Calculated properties

Within rev-vdW-DF2, SiHI2 adsorbed on Si-terminated CoSi2(111) precovered with 4.0 (Cp) per nm² (supercell area of 1.49 nm²) (remark: the layer rearranges into a higher form than its reference, and a lower one may exist) is found to have a q_Bader(ads) of -0.25 e, an adsorption-induced work function change of 0.52 eV and a wavenumber of the stiffest harmonic adsorbate mode of 2122 cm-1.
c-C(CH3)(O)CHCHCHCH/Ru(0001) was studied in rev-vdW-DF2, where its q_Bader(ads) equals -0.77 e, its adsorption-induced work function change at a coverage of one adsorbate per 1.02 nm² equals -0.78 eV and its wavenumber of the stiffest harmonic adsorbate mode equals 3056 cm-1.